Simulation summary

gas-phase dissociative electron attachment e⁻ + Hf(OMe)3(SMe) → Hf(OMe)3⁻ + SMe / ωB97M-V//ωB97X-D3(BJ) (remark: not checked against measurements) / thermochemical threshold E<sub>th</sub>(0 K): 3.56 eV